Formula  Space group  System  Method  Magnetic moment per atom [Bohr magnetons per atom]
Pd5Au7  -  (100) film, approximately 13 Å in thickness, {10-12}-oriented in the parent hexagonal frame, nickel in place of the outermost gold  GGA-PBEsol  0.08
post-perovskite NaCoF3  -  (110) surface plane, thickness t = 11.4 Å  r²SCAN  0.60
BaSrNiF6  P3m1  -  LDA  0.22
YFe2BSi  I4mm  -  HSE  1.11